RPBE//rev-vdW-DF2 run on CH3-precovered (7.1 nm⁻²), Al-terminated Al3Ti(110) with adsorbed Ti(CH3)Cl3, slab cell with a surface area of 1.4 nm² (remark: the same calculation in rev-vdW-DF2 missed its lab check on clean surfaces; an adsorbed state may be short-lived; the layer has a lower arrangement that the search missed; the search may have missed a lower arrangement of the layer; the layer is metastable) finished: ΔE_ads (negative for stable adsorption) = 0.20 eV
optB88-vdW//rev-vdW-DF2 run on Al(C2H5)2(hfac) adsorbed on Al/Cu-terminated θ-CuAl2(101), hfac: hexafluoroacetylacetonate (remark: the same calculation in rev-vdW-DF2 missed its lab check) finished: ΔE_ads (negative for stable adsorption) = -2.06 eV, formation energy referenced to solid Al and gas-phase CH4, H2O, HF and H2 = 8.13 eV
HSE06-D3//r2SCAN+rVV10 run on AlEt3 adsorbed on fluorinated rutile TiO2(110), with 5.2 terminal F and 5.2 bridging F per nm², coverage 0.87 per nm², intact (remark: not checked against measurements; the program warned about an electronic state; the gap nearly closes, so it's sensitive to the cell and method; depends on the slab's thickness; counts from the monomer, though the vapour can be largely dimers; the surface is metastable, as it has a lower form; at best metastable, as a reacted form is lower in r2SCAN+rVV10) finished: binding energy to the surface (negative if bound) = -0.60 eV
r2SCAN+rVV10 run on MeOH adsorbed on diamond(111), with one H on each top C atom, undissociated, 1.14 molecules/nm² (remark: not checked against measurements) finished: binding energy to the surface (negative if bound) = -0.20 eV
RPBE//rev-vdW-DF2 run on Ru(Me-amd)2(CO)2 adsorbed on Ru(0001) precovered with 13.2 Al per nm², 1.59 nm² cell, Me-amd: N,N'-dimethylacetamidinate (remark: the same calculation in rev-vdW-DF2 missed its lab check on clean surfaces; the search may have missed a lower arrangement of the layer) finished: ΔE_ads (negative for stable adsorption) = 0.37 eV
r2SCAN+rVV10 run on HfCp(NMe2)3 adsorbed on bare GaN(10-10), coverage 0.55 per nm², intact (remark: not checked against measurements; partly dissociated, with a bond stretched by over 18%; at best metastable, as a reacted form is lower in r2SCAN+rVV10) finished: binding energy to the surface (negative if bound) = -3.65 eV
HSE06-D3//r2SCAN+rVV10 run on clean monoclinic ZrO2(-111) substrate after Br2 adsorption, undissociated, 0.75 molecules/nm² (remark: not checked against measurements; at best metastable, as a reacted form is lower in r2SCAN+rVV10) finished: binding energy to the surface (negative if bound) = -0.89 eV
r2SCAN+rVV10 run on WCl5/α-cristobalite SiO2(101) with 4.9 F nm⁻², undissociated, 0.61 molecules/nm² (remark: not checked against measurements) finished: binding energy to the surface (negative if bound) = -0.50 eV
r2SCAN+rVV10//rev-vdW-DF2 run on PF3 adsorbed on the Al-terminated NiAl(100) surface (remark: the same calculation in rev-vdW-DF2 missed its lab check) finished: ΔE_ads (negative for stable adsorption) = -2.56 eV, formation energy w.r.t. HF(g) + PH3(g) + H2(g) = -3.95 eV
ωB97M-V//r2SCAN+rVV10 run on Si(OEt)4 adsorbed on amorphous HfO2 with 6.7 F per nm², coverage 0.84 per nm², intact (remark: not checked against measurements; one small patch, and a learned potential made the glass; the surface is metastable, as it has a lower form) finished: binding energy to the surface (negative if bound) = -2.52 eV
HSE06-D3//r2SCAN+rVV10 run on PH3 adsorbed on fluorinated bixbyite Y2O3(111), with 9.3 F per nm², coverage 0.52 per nm², intact (remark: not checked against measurements; one of several forms of this termination) finished: binding energy to the surface (negative if bound) = -0.57 eV
RPBE-D3//r2SCAN+rVV10 run on OH on the AlN(10-10) surface, terminated by F on the outermost Al and H on the outermost N, one per atom, undissociated, 1.08 molecules/nm² (remark: not checked against measurements; a bond of the surface opens) finished: binding energy to the surface (negative if bound) = -0.46 eV
ωB97M-V//r2SCAN+rVV10 run on HNMe2 adsorbed on fluorinated α-Al2O3(0001), with 5.1 terminal F and 5.1 bridging F per nm², undissociated, 0.73 molecules/nm² (remark: not checked against measurements; a bond of the surface opens) finished: binding energy to the surface (negative if bound) = -1.94 eV
rev-vdW-DF2 run on Mo(N(CH3)2)4 coadsorbed with 16.2 B per nm² on Mo(321), slab cell with a surface area of 1.67 nm² (remark: this method missed its lab check on clean surfaces; includes a transfer of charge that depends on the cell, and is probably overstated) finished: ΔE_ads (negative for stable adsorption) = -1.57 eV
r2SCAN+rVV10 run on Cl2 on hydroxylated bixbyite In2O3(111) with 3.4 bridging OH per nm², undissociated, 0.56 molecules/nm² (remark: not checked against measurements; partly dissociated, with a bond stretched by over 18%; a bond of the surface opens) finished: binding energy to the surface (negative if bound) = -0.97 eV
r2SCAN+rVV10//rev-vdW-DF2 run on SiCl4 adsorbed on the Si-terminated NiSi2(111) surface pre-covered by 15.6 Ni nm⁻², slab cell with a surface area of 1.15 nm² (remark: the same calculation in rev-vdW-DF2 missed its lab check on clean surfaces) finished: ΔE_ads (negative for stable adsorption) = -1.10 eV